{"formula": "RuSi", "sg": "Cmcm", "xc": "LAK", "remark": "doubtful: it includes the strain energy of another functional's geometry", "heat of formation [eV atom⁻¹]": -0.08, "experimental value": "RuSi (phase not stated): formation enthalpy -67 kJ/mol (298 K)"}
{"formula": "RhTa₂Si₂", "sg": "P4/mbm", "xc": "HSE06", "remark": "doubtful: it includes the strain energy of another functional's geometry", "heat of formation [eV atom⁻¹]": -0.74}
{"formula": "YCsSTe", "sg": "R3m", "xc": "PET-MAD-S 1.6 (machine-learned potential)", "heat of formation [eV atom⁻¹]": -1.92}
{"formula": "RuCo2Ag", "sg": "P3m1", "xc": "OFR2", "heat of formation [eV atom⁻¹]": 0.31}
{"formula": "V2MoTe6", "sg": "C2/m", "xc": "r2SCAN+SOC", "remark": "doubtful: it includes the strain energy of another functional's geometry", "heat of formation [eV atom⁻¹]": -0.32}
{"formula": "SnGa₂Si₃O₁₁", "sg": "P1", "xc": "optB88-vdW", "remark": "doubtful: it includes the strain energy of another functional's geometry", "heat of formation [eV atom⁻¹]": -2.38}
{"formula": "Ba₄TeSe₃", "sg": "R3̄m", "xc": "PET-OMat-S+D3(BJ) (machine-learned potential)", "heat of formation [eV atom⁻¹]": -1.99}
{"formula": "InZn₃Zr₂", "sg": "Pmm2", "xc": "HSE06", "heat of formation [eV atom⁻¹]": -0.33}
{"formula": "Ir₂Nb₃V₃", "sg": "R32", "xc": "HSE06", "remark": "doubtful: it includes the strain energy of another functional's geometry", "heat of formation [eV atom⁻¹]": -0.54}
{"formula": "AlY₃Sc₂N₆", "sg": "Cmmm", "xc": "LDA", "remark": "doubtful: it includes the strain energy of another functional's geometry", "heat of formation [eV atom⁻¹]": -1.90}
{"formula": "In₃AlAsSb₃", "sg": "Pmm2", "xc": "HSE06", "heat of formation [eV atom⁻¹]": -0.26}
{"formula": "Sn2Ge3", "sg": "R3m", "xc": "r2SCAN-L", "remark": "doubtful: it includes the strain energy of another functional's geometry", "heat of formation [eV atom⁻¹]": 0.04}
{"formula": "Ag₄SeS₃", "sg": "Pm", "xc": "PET-OMat-S (machine-learned potential)", "heat of formation [eV atom⁻¹]": 0.01}
{"formula": "NbHfSi₂As₂", "sg": "P4mm", "xc": "HSE06", "heat of formation [eV atom⁻¹]": -0.74}
{"formula": "NaCaLuF6", "sg": "P3", "xc": "LDA", "heat of formation [eV atom⁻¹]": -4.03}
{"formula": "CaTlInBr2Cl2", "sg": "Cm", "xc": "r2SCAN+rVV10+SOC", "heat of formation [eV atom⁻¹]": -1.69}